{"formula": "SnRu₄Ti₃", "sg": "Pmmm, #47", "xc": "r2SCAN meta-GGA", "average Bader volume per Ti atom [Å3]": 9.2, "average Bader volume per Ru atom [Å3]": 19.1, "average Bader volume per Sn atom [Å3]": 15.3}